Simulation summary

Calculations on O at the Σ19 (331)[1-10] symmetric tilt grain boundary in fcc Cu (one solute atom per 1.11 nm²) with GGA-PBEsol (remark: the same calculation in r2SCAN missed its lab check) yield a lowest segregation energy, referenced to an interstitial site in bulk Cu (negative values favour segregation) of -1.11 eV.